First-principles data

a learned potential (on structures that it relaxed and DFT didn't) run on Pb2Ti3O8 (space group C2/m, monoclinic), ion: Cu, by: interstitial, directions: 1 finished: migration barrier for interstitial Cu along the easiest path, by a learned potential = 0.968 eV
the study of doping limits (r2SCAN, against HSE06's band edges) run on ZnIn2SnO6 (space group R3, rhombohedral) finished: n-type doping limit below the conduction-band bottom = -0.81 eV, p-type doping limit above the valence-band top = 2.43 eV
DFT (r2SCAN) run on InGeTe3 (space group R-3), (10-17) surface finished: surface energy = 0.13 J/m2
DFT (r2SCAN) run on CrTi15N8 (space group Imm2, orthorhombic) finished: largest atomic moment = 1.90 μB, magnetisation = 0.00 T, size of the spin polarisation at Fermi level = 0.00 %, lead of parallel spins over the best other order = -7 meV per magnetic atom
r2SCAN+U run on Mg2Mn3O8 (space group P63mc, hexagonal), (10-10)-oriented surface finished: adsorption energy of OH = 0.80 eV
DFT-PBEsol run on Sr5Nb5O17 (space group Immm, orthorhombic), neutral missing oxygen atom (V_O), O-rich limit finished: formation energy = 5.19 eV
DFT (r2SCAN) run on Hf23VN12 (space group Pmm2, orthorhombic), spin-unpolarized finished: density = 13.15 g/cm³, cohesive energy = 7.11 eV/atom, states at Fermi level = 0.431 per eV per atom
DFT (r2SCAN) run on Zr5InBi3 (space group P63/mcm, hexagonal), (11-22)-oriented surface finished: work function = 3.93 eV
r2SCAN+rVV10 run on orthorhombic KMgCl3 finished: depth of the self-trapped hole's level = 2.69 eV, hole self-trapping energy = 0.83 eV
r2SCAN+rVV10 run on Hg2Cd3SeS4 (space group I-4m2, tetragonal), (100)-oriented surface finished: surface energy = 0.47 J/m2
DFT (r2SCAN) run on La4SiO2 (space group Cmcm, orthorhombic) finished: shear modulus = 42 GPa, Young's modulus = 107 GPa
DFT (r2SCAN) run on two-layer pseudowollastonite (CaSiO3) (space group C2/c), (10-1) surface finished: semilocal electron affinity = 2.26 eV, semilocal ionisation energy = 7.71 eV
DFT (r2SCAN) run on CeAuGe (space group P63mc, hexagonal), (11-24)-oriented surface finished: surface energy = 1.10 J/m2
DFT (r2SCAN) run on Ac5Ir2O12 (space group C2/m, monoclinic) finished: bulk modulus = 129 GPa
DFT (r2SCAN) run on Li2Sn (space group Cmcm) finished: volume = 18.6 Å³/atom
DFT (r2SCAN) run on YMgNi (space group Cmcm, orthorhombic) finished: formation energy = -0.29 eV/atom